Calculated properties

RbKHgP in P63mc (on the lattice of RbKNaP) was studied in HSE, where its electronic DOS in a window of about ±0.2 eV centered on the Fermi energy equals 0.547 states/eV per atom. Within GGA-PBEsol, zirconium(III) nitride (ZrN) in P-62m (+1.2% (0001) biaxial strain) is found to have an electronic DOS in a window of about ±0.2 eV centered on the Fermi energy of 0.678 states/eV per atom, a strain energy per atom of 5.278 meV atom⁻¹ and a mean in-plane stress σ∥ (positive = tensile) of 5.412 GPa.